Calculated properties

an As vacancy near the interface of HfO2 on In-terminated InAs(001), 8.1 Å into the InAs from interface 1, the upper cation-terminated (001) face of InAs against HfO2, at a site bonded to 4 In; HSE06 (remark: one site in one model; one charge is only metastable; this method missed its lab check); +2/+1 trap level above the valence band edge of amorphous HfO₂ 2.34 eV; (+2/+1) charge transition level below the CBM of amorphous HfO₂ 3.21 eV; E(+1/0) − E_V, with E_V of InAs 0.76 eV; conduction band minimum of InAs minus the (+1/0) charge transition level -0.51 eV; +1/0 trap level above the valence band edge of amorphous HfO₂ 3.32 eV; (+1/0) charge transition level below the CBM of amorphous HfO₂ 2.24 eV
interstitial H near the interface of amorphous HfO2 on amorphous SiO2, 3.4 Å into the amorphous SiO2 from interface 1, bonded to 1 O at charge +1, bonded to 1 Si at charge -1; r2SCAN (remark: one site in one model; the same calculation in HSE06 missed its lab check); +1/-1 trap level above the valence band edge of amorphous HfO₂ 2.82 eV
hydrogen interstitial close to the amorphous HfO₂/amorphous Al₂O₃ interface, amorphous Al₂O₃ layer, 1.1 Å away from interface 1, bonded to 1 oxygen when the charge is +1, and to 1 aluminum and 1 hafnium when it is -1; HISS (remark: one site in one model; its depth differs with its charge; the same calculation in HSE06 missed its lab check); +1/-1 trap level above the valence band edge of amorphous HfO₂ 4.29 eV